Computed values

Co2AuCu3Sn6 (P312), Fe substituting for Co (next to 2 Cu and 6 Sn), 1 in 6 by DFT (LDA) (remark: doubtful: it includes the strain energy of another functional's geometry) => substitution energy 0.55 eV